{"compound": "monoclinic Ge15Si", "space_group": "Cm", "system": "neutral Ge vacancy (VGe) (site 13 of 15), 64-atom supercell, Ge-rich conditions", "method": "DFT-HSE06", "remark": "doubtful: it includes the strain energy of another functional's geometry", "energy of formation [eV]": 3.26}